First-principles data

BiAsO4 [P21/c] was studied in r2SCAN meta-GGA, where its hole mass (at 11° from c) equals 1.2 m_e, its hole mass (along b) equals 4.0 m_e and its hole mass (at 11° from the normal to the bc plane) equals 8.6 m_e.
C13H16O4 [P-1] was studied in r2SCAN+rVV10, where its hole mass (at 2° from b) equals 1.2 m_e and its hole mass (at 16° from the normal to the bc plane) equals 12 m_e.
C2H9N2O5PTi [P21/c, monoclinic] was studied in r2SCAN+U+rVV10, where its hole mass (along b) equals 2.9 m_e, its hole mass (at 5° from the normal to the ab plane) equals 4.2 m_e and its hole mass (at 5° from a) equals 19 m_e.
Rb2S4Te [C2/m, monoclinic] was studied in r2SCAN+rVV10, where its hole mass (along c) equals 0.61 m_e, its hole mass (along b) equals 1.0 m_e and its hole mass (normal to the bc plane) equals 6.8 m_e.